{"formula": "MgGa2O2", "sg": "Cm", "xc": "r²SCAN", "atomic volume [Å3/atom]": 12.7}
{"formula": "NiAu4S3", "sg": "Pm", "xc": "r²SCAN+rVV10", "atomic volume [Å3/atom]": 17.7}
{"formula": "La11CoNiSb10Te", "sg": "P1", "xc": "r²SCAN", "atomic volume [Å3/atom]": 32.6}
{"formula": "ZnAl2TiS6", "sg": "Cm", "case": "no spin", "xc": "r²SCAN+rVV10", "atomic volume [Å3/atom]": 18.4}
{"formula": "Hf3Zn2", "sg": "I4/mmm", "xc": "r²SCAN", "atomic volume [Å3/atom]": 18.8}
{"formula": "Zn5CN2", "sg": "P21", "xc": "r²SCAN+rVV10", "atomic volume [Å3/atom]": 13.7}
{"formula": "MgFeGe", "sg": "P4/nmm", "xc": "GGA-PBEsol", "atomic volume [Å3/atom]": 15.3}
{"formula": "Ni2Pd2Au", "sg": "P4/mmm", "xc": "r²SCAN", "atomic volume [Å3/atom]": 13.8}
{"formula": "CrWF7", "sg": "C2221", "xc": "r²SCAN+U+rVV10", "atomic volume [Å3/atom]": 12.0}
{"formula": "Mg2InO4", "sg": "Cm", "xc": "r²SCAN", "atomic volume [Å3/atom]": 11.1}
{"formula": "Ru3Se5F2", "sg": "Pca21", "xc": "r²SCAN+rVV10", "atomic volume [Å3/atom]": 16.7}
{"formula": "YBiS3", "sg": "C2", "case": "no spin", "xc": "r²SCAN+rVV10", "atomic volume [Å3/atom]": 23.4}
{"formula": "LiB2H7", "sg": "P4122", "xc": "r²SCAN", "atomic volume [Å3/atom]": 8.9}
{"formula": "LuZrMnB6", "sg": "P6mm", "xc": "r²SCAN", "atomic volume [Å3/atom]": 9.7}
{"formula": "NbPdZn2", "sg": "Fm-3m", "xc": "r²SCAN", "atomic volume [Å3/atom]": 14.9}
{"formula": "CuNiFeKrS4", "sg": "C2/m", "xc": "r²SCAN+rVV10", "atomic volume [Å3/atom]": 19.8}